Simulation summary

Q: What does DFT (LDA) give for Ni<sub>2</sub>Si<sub>2</sub>Th in I4/mmm?
A: The electronic DOS in a window of about ±0.2 eV centered on the Fermi energy is 0.562 states/eV per atom.

Q: What does rev-vdW-DF2 give for C<sub>2</sub>SiTa in P6<sub>3</sub>mc (external pressure of 5 GPa)?
A: The electronic DOS in a window of about ±0.2 eV centered on the Fermi energy is 0.337 states/eV per atom.

Q: What does PW91 give for NiSi in Fm-3m?
A: The electronic DOS in a window of about ±0.2 eV centered on the Fermi energy is 0.587 states/eV per atom and the Fermi-surface average of v<sub>F</sub> is 7.963 10⁵ m/s.

Q: What does PBEsol+SOC give for metallic rhodium?
A: The electronic DOS in a window of about ±0.2 eV centered on the Fermi energy is 1.379 states/eV per atom and the Fermi-surface average of v<sub>F</sub> is 5.699 10⁵ m/s.

Q: What does DFT-PBE give for AuBi<sub>2</sub>CuSn<sub>6</sub> in C2?
A: The electronic DOS in a window of about ±0.2 eV centered on the Fermi energy is 0.453 states/eV per atom.

Task: estimate the LDA+U result for InMnO<sub>3</sub> in P6<sub>3</sub>/mmc (without spin polarization).
Answer: electronic DOS in a window of about ±0.2 eV centered on the Fermi energy 0.702 states/eV per atom

Q: What does DFT-PBEsol give for molybdenum mononitride in P6<sub>3</sub>mc (initial structure: wurtzite)?
A: The electronic DOS in a window of about ±0.2 eV centered on the Fermi energy is 0.642 states/eV per atom, the Fermi-surface average of v<sub>F</sub> is 3.329 10⁵ m/s and the relative energy vs. the P63mc polymorph is 325.6 meV/atom.

Q: What does DFT-PBEsol give for Ag<sub>2</sub>O<sub>4</sub>PbTi in P-3m1 (external pressure of 4 GPa)?
A: The electronic DOS in a window of about ±0.2 eV centered on the Fermi energy is 0.489 states/eV per atom, the spin polarisation of the electronic states near the Fermi level is 51.82 % and the highest spin moment of any atom is 0.640 μ_B.